1. ScI<sub>3</sub>* + H* -> ScI<sub>2</sub>* + HI* on Al/Sc-terminated Al<sub>3</sub>Sc (111): rev-vdW-DF2 (remark: this method missed its lab check; no saddle, and the path may rise further; the top lies below the separated reactants or products) energy of the highest point on the proposed path relative to the reactants adsorbed separately 2.27 eV